Simulation summary

We ran DFT-PBE on Mg2SnGeO6 in R3 and found that its heat of formation is -2.08 eV per atom. When Co2Ag2Al3 in Cm, #8 is calculated with PW91 (remark: doubtful: it includes the strain energy of another functional's geometry), the heat of formation is -0.13 eV per atom. We ran rVV10 on a 2D slab of VCrP2Se8 in C2, #5 (1-layer slab) and found that its heat of formation is -0.16 eV per atom. We ran PBE+D3(BJ) on a 2D slab of ZnAl2P2I2 in Fmm2, #42 (1-layer slab) and found that its heat of formation is -0.31 eV per atom.